Q: What does r2SCAN+rVV10 on rev-vdW-DF2 geometries give for an ordered monolayer of the carboxylic acid C12H24O2 (R-COOH → RCOO* + ½ H2, R = undecyl) on Au(111) (clean surface) (packing density 4.58 molecules/nm², 1 per supercell) (remark: not checked against measurements; without the herringbone reconstruction)?
A: The reaction energy per molecule (from the uncoated surface and the gas, negative if favourable) is -0.66 eV and the work function of the uncoated surface is 5.25 eV.

Task: estimate the optB88-vdW on rev-vdW-DF2 geometries result for an ordered monolayer of the phosphonic acid C6H6F9O3P (R-PO(OH)2 → RPO3H* + H*, R = 1H,1H,2H,2H-perfluorohexyl, H* on a surface anion) on bare wurtzite ZnO(10-10) (1.99 molecules per nm², 1 per cell) (remark: not checked against measurements).
Answer: reaction energy per molecule (from the uncoated surface and the gas, negative if favourable) -4.13 eV

Task: estimate the rev-vdW-DF2 result for an ordered monolayer of the thiol C18H38S (R-SH → RS* + ½ H2, R = octadecyl) on W(110) (clean surface) (packing density 4.04 molecules/nm², 2 per supercell) (remark: not checked against measurements).
Answer: reaction energy per molecule (from the uncoated surface and the gas, negative if favourable) -3.84 eV, reaction energy per area (from the uncoated surface and the gas, negative if favourable) -15.5 eV/nm² and work function of the uncoated surface 5.09 eV

Task: estimate the rev-vdW-DF2 result for an ordered monolayer of the sulfonic acid C12H26O3S (R-SO3H → RSO3* + ½ H2, R = dodecyl) on Pt(111) (clean surface) (packing density 4.28 molecules/nm², 2 per supercell) (remark: not checked against measurements; includes a rearrangement of the surface).
Answer: reaction energy per molecule (from the uncoated surface and the gas, negative if favourable) -1.33 eV and reaction energy per area (from the uncoated surface and the gas, negative if favourable) -5.7 eV/nm²

Q: What does rev-vdW-DF2 give for an ordered monolayer of the alkene C8H3F5 (Si-H* + R-CH=CH2 → Si-CH2CH2R*, R = pentafluorophenyl) on (111) face of Si with one Si–H bond per top-layer atom (packing density 3.91 molecules/nm², 2 per supercell) (remark: not checked against measurements)?
A: The reaction energy per molecule (from the uncoated surface and the gas, negative if favourable) is -1.84 eV and the reaction energy per area (from the uncoated surface and the gas, negative if favourable) is -7.2 eV/nm².

Task: estimate the BEEF-vdW on rev-vdW-DF2 geometries result for an ordered monolayer of the thiol C12H26S (R-SH → RS* + ½ H2, R = dodecyl) on pristine RuAl(110) (packing density 5.32 molecules/nm², 2 per supercell) (remark: not checked against measurements; r2SCAN+rVV10's magnetism here may be an artefact).
Answer: reaction energy per molecule (from the uncoated surface and the gas, negative if favourable) -2.26 eV and work function of the uncoated surface 4.91 eV

Task: estimate the r2SCAN+rVV10 on rev-vdW-DF2 geometries result for an ordered monolayer of the carboxylic acid C13H23F3O2 (R-COOH → RCOO* + H*, R = 12,12,12-trifluorododecyl, H* on a surface anion) on clean rutile TiO2(110) slab (packing density 3.92 molecules/nm², 3 per supercell) (remark: not checked against measurements; sensitive to the slab's thickness; not every molecule is bonded to the surface; protons moved, so the layer isn't quite the equation's product).
Answer: reaction energy per molecule (from the uncoated surface and the gas, negative if favourable) -2.55 eV

Q: What does r2SCAN+rVV10 on rev-vdW-DF2 geometries give for an ordered monolayer of the phosphonic acid C18H39O3P (R-PO(OH)2 → RPO3H* + ½ H2, R = octadecyl) on Pd(111) (clean surface) (packing density 3.81 molecules/nm², 1 per supercell) (remark: not checked against measurements; r2SCAN+rVV10's magnetism here may be an artefact)?
A: The reaction energy per molecule (from the uncoated surface and the gas, negative if favourable) is -2.74 eV and the work function of the uncoated surface is 5.33 eV.

Q: What does optB88-vdW on rev-vdW-DF2 geometries give for an ordered monolayer of the thiol C11H22S (R-SH → RS* + ½ H2, R = undec-10-enyl) on bare Al(111) (4.15 molecules per nm², 2 per cell) (remark: not checked against measurements; a thicker slab binds a little more weakly)?
A: The reaction energy per molecule (from the uncoated surface and the gas, negative if favourable) is -2.42 eV.

Task: estimate the rev-vdW-DF2 result for an ordered monolayer of the alcohol C4H10O (R-OH → RO* + ½ H2, R = butyl) on bare TiN(100) (4.48 molecules per nm², 2 per cell) (remark: not checked against measurements).
Answer: reaction energy per molecule (from the uncoated surface and the gas, negative if favourable) -1.54 eV, reaction energy per area (from the uncoated surface and the gas, negative if favourable) -6.9 eV/nm² and work function of the uncoated surface 3.18 eV

Task: estimate the rev-vdW-DF2 result for an ordered monolayer of the thiol C6H6S (R-SH → RS* + H*, R = phenyl, H* on a surface anion) on bare tetragonal SrTiO3(001), TiO2-ended (4.95 molecules per nm², 3 per cell) (remark: not checked against measurements; not every molecule is bonded to the surface; protons moved, so the layer isn't quite the equation's product).
Answer: reaction energy per molecule (from the uncoated surface and the gas, negative if favourable) -1.18 eV and reaction energy per area (from the uncoated surface and the gas, negative if favourable) -5.8 eV/nm²

Task: estimate the rev-vdW-DF2 result for an ordered monolayer of the thiol C7H8S (R-SH → RS* + H*, R = benzyl, H* on a surface anion) on clean rutile SnO2(110) slab (packing density 3.11 molecules/nm², 2 per supercell) (remark: not checked against measurements; sensitive to the slab's thickness).
Answer: reaction energy per molecule (from the uncoated surface and the gas, negative if favourable) -2.13 eV and reaction energy per area (from the uncoated surface and the gas, negative if favourable) -6.6 eV/nm²

Task: estimate the r2SCAN+rVV10 on rev-vdW-DF2 geometries result for an ordered monolayer of the phosphonic acid C8H19O3P (R-PO(OH)2 → RPO3* + H2, R = octyl) on pristine NiAl(110) (packing density 3.46 molecules/nm², 2 per supercell) (remark: not checked against measurements; the molecules pull a cation off the surface, and may etch it).
Answer: reaction energy per molecule (from the uncoated surface and the gas, negative if favourable) -3.46 eV

Task: estimate the optB88-vdW on rev-vdW-DF2 geometries result for an ordered monolayer of the carboxylic acid C3H6O2 (R-COOH → RCOO* + H*, R = ethyl, H* on a surface anion) on pristine AlN(10-10) (packing density 4.32 molecules/nm², 2 per supercell) (remark: not checked against measurements).
Answer: reaction energy per molecule (from the uncoated surface and the gas, negative if favourable) -4.33 eV

Task: estimate the r2SCAN+rVV10 on rev-vdW-DF2 geometries result for an ordered monolayer of the phosphonic acid C2H7O3P (R-PO(OH)2 → RPO3H* + ½ H2, R = ethyl) on Ir(111) (clean surface) (packing density 5.24 molecules/nm², 1 per supercell) (remark: not checked against measurements; a thicker slab probably binds a little more strongly).
Answer: reaction energy per molecule (from the uncoated surface and the gas, negative if favourable) -1.62 eV

Task: estimate the rev-vdW-DF2 result for an ordered monolayer of the amine C18H39N (R-NH2 → RNH2*, R = octadecyl) on bare m-ZrO2(001) surface (packing density 2.48 molecules/nm², 2 per supercell) (remark: not checked against measurements; the surface may rebuild to a lower form; includes a rearrangement of the surface).
Answer: reaction energy per molecule (from the uncoated surface and the gas, negative if favourable) -2.83 eV and reaction energy per area (from the uncoated surface and the gas, negative if favourable) -7.0 eV/nm²

Task: estimate the r2SCAN+rVV10 on rev-vdW-DF2 geometries result for an ordered monolayer of the amine C10H6F17N (R-NH2 → RNH2*, R = 1H,1H,2H,2H-perfluorodecyl) on Re(0001) (clean surface) (packing density 3.05 molecules/nm², 1 per supercell) (remark: not checked against measurements).
Answer: reaction energy per molecule (from the uncoated surface and the gas, negative if favourable) -2.04 eV and work function of the uncoated surface 5.17 eV

Q: What does optB88-vdW on rev-vdW-DF2 geometries give for an ordered monolayer of the alcohol C12H26O (R-OH → RO* + ½ H2, R = dodecyl) on bare Co(0001) (3.81 molecules per nm², 1 per cell) (remark: not checked against measurements)?
A: The reaction energy per molecule (from the uncoated surface and the gas, negative if favourable) is -2.14 eV.

Task: estimate the r2SCAN+rVV10 on rev-vdW-DF2 geometries result for an ordered monolayer of the phosphonic acid C11H23O3P (R-PO(OH)2 → RPO3H* + H*, R = undec-10-enyl, H* on a surface anion) on pristine GaN(10-10) (packing density 4.06 molecules/nm², 2 per supercell) (remark: not checked against measurements; protons moved, so the layer isn't quite the equation's product).
Answer: reaction energy per molecule (from the uncoated surface and the gas, negative if favourable) -5.42 eV

Q: What does BEEF-vdW on rev-vdW-DF2 geometries give for an ordered monolayer of the carboxylic acid C7H6O2 (R-COOH → RCOO* + H*, R = phenyl, H* on a surface anion) on alpha-phase Al2O3 with a clean exposed (1-102) plane (packing density 4.11 molecules/nm², 2 per supercell) (remark: not checked against measurements)?
A: The reaction energy per molecule (from the uncoated surface and the gas, negative if favourable) is -2.89 eV.

Task: estimate the rev-vdW-DF2 result for an ordered monolayer of the carboxylic acid C12H24O3 (R-COOH → RCOO* + H*, R = 11-hydroxyundecyl, H* on a surface anion) on bare monoclinic HfO2(001) (2.53 molecules per nm², 2 per cell) (remark: not checked against measurements; the surface may rebuild to a lower form; includes a rearrangement of the surface).
Answer: reaction energy per molecule (from the uncoated surface and the gas, negative if favourable) -3.41 eV and reaction energy per area (from the uncoated surface and the gas, negative if favourable) -8.6 eV/nm²

Q: What does r2SCAN+rVV10 on rev-vdW-DF2 geometries give for an ordered monolayer of the amine C4H11N (R-NH2 → RNH2*, R = butyl) on bare WC(0001), ending in W (4.55 molecules per nm², 1 per cell) (remark: not checked against measurements)?
A: The reaction energy per molecule (from the uncoated surface and the gas, negative if favourable) is -1.43 eV and the work function of the uncoated surface is 5.15 eV.

Q: What does optB88-vdW on rev-vdW-DF2 geometries give for an ordered monolayer of the carboxylic acid C19H38O2 (R-COOH → RCOO* + H*, R = octadecyl, H* on a surface anion) on clean rutile GeO2(110) slab (packing density 4.2 molecules/nm², 3 per supercell) (remark: not checked against measurements; sensitive to the slab's thickness)?
A: The reaction energy per molecule (from the uncoated surface and the gas, negative if favourable) is -3.88 eV.

Q: What does BEEF-vdW on rev-vdW-DF2 geometries give for an ordered monolayer of the phosphonic acid C11H26NO3P (R-PO(OH)2 → RPO3H* + ½ H2, R = 11-aminoundecyl) on bare Ag(111) (3.47 molecules per nm², 1 per cell) (remark: not checked against measurements)?
A: The reaction energy per molecule (from the uncoated surface and the gas, negative if favourable) is -1.48 eV and the work function of the uncoated surface is 4.68 eV.

Task: estimate the r2SCAN+rVV10 on rev-vdW-DF2 geometries result for an ordered monolayer of the carboxylic acid C8H8O2 (R-COOH → RCOO* + ½ H2, R = benzyl) on Cu(100) (clean surface) (packing density 5.26 molecules/nm², 2 per supercell) (remark: not checked against measurements).
Answer: reaction energy per molecule (from the uncoated surface and the gas, negative if favourable) -1.47 eV and work function of the uncoated surface 4.66 eV

Q: What does optB88-vdW on rev-vdW-DF2 geometries give for an ordered monolayer of the alkene C10H20 (Ge-H* + R-CH=CH2 → Ge-CH2CH2R*, R = octyl) on (111) face of Ge with one Ge–H bond per top-layer atom (packing density 3.61 molecules/nm², 1 per supercell) (remark: not checked against measurements)?
A: The reaction energy per molecule (from the uncoated surface and the gas, negative if favourable) is -2.22 eV.

Task: estimate the optB88-vdW on rev-vdW-DF2 geometries result for an ordered monolayer of the thiol C8H18S (R-SH → RS* + ½ H2, R = octyl) on bare tetragonal W2N(001), of the β-Mo2N type (3.64 molecules per nm², 2 per cell) (remark: not checked against measurements; the uncoated surface has a lower, rebuilt form).
Answer: reaction energy per molecule (from the uncoated surface and the gas, negative if favourable) -3.04 eV

Q: What does rev-vdW-DF2 give for an ordered monolayer of the thiol C6H6S (R-SH → RS* + H*, R = phenyl, H* on a surface anion) on pristine RuO2(110) (packing density 2.55 molecules/nm², 1 per supercell) (remark: not checked against measurements; r2SCAN+rVV10's magnetism here may be an artefact; without spin, though the layer may be magnetic)?
A: The reaction energy per molecule (from the uncoated surface and the gas, negative if favourable) is -2.56 eV and the reaction energy per area (from the uncoated surface and the gas, negative if favourable) is -6.5 eV/nm².

Task: estimate the rev-vdW-DF2 result for an ordered monolayer of the carboxylic acid C13H26O2 (R-COOH → RCOO* + H*, R = dodecyl, H* on a surface anion) on pristine MgO(100) (packing density 3.25 molecules/nm², 2 per supercell) (remark: not checked against measurements).
Answer: reaction energy per molecule (from the uncoated surface and the gas, negative if favourable) -2.28 eV and reaction energy per area (from the uncoated surface and the gas, negative if favourable) -7.4 eV/nm²

Task: estimate the optB88-vdW on rev-vdW-DF2 geometries result for an ordered monolayer of the carboxylic acid C19H38O2 (R-COOH → RCOO* + ½ H2, R = octadecyl) on pristine ZrN(100) (packing density 3.18 molecules/nm², 1 per supercell) (remark: not checked against measurements).
Answer: reaction energy per molecule (from the uncoated surface and the gas, negative if favourable) -5.06 eV